First-principles data

According to RPBE on rescaled r²SCAN geometries, an unsupported nanowire of diameter 0.8 nm with its axis along [100], made of scandium trialuminide (Al$_3$Sc) (space group Pm$\bar{3}$m) (12 atoms per repeat, as Al9Sc3, 300 K, current along the wire) (remark: not checked against measurements) has a conductance in the ballistic limit (Fermi energy shifted by -0.2 eV) of 2.00 G₀, a conductance in the ballistic limit (Fermi energy shifted by -0.1 eV) of 3.04 G₀, a conductance in the ballistic limit (Fermi energy shifted by +0.1 eV) of 4.33 G₀ and a conductance in the ballistic limit (Fermi energy shifted by +0.2 eV) of 3.58 G₀.

According to r²SCAN+rVV10, Al-doped polar orthorhombic ZrO$_2$ (Pca2₁) with Al on 6.25% of cation sites and charge-compensating vacancies on 1.56% of O sites ((111) film at +1% biaxial strain, one quasi-random Zr30Al2O63 cell, single domain, axis 1 the long one and 3 along the polarization as counted from fluorite) (remark: not checked against measurements) has a stiffness tensor element c$_{44}$ of 66 GPa, a stiffness tensor element c$_{55}$ of 47 GPa and a stiffness tensor element c$_{66}$ of 83 GPa.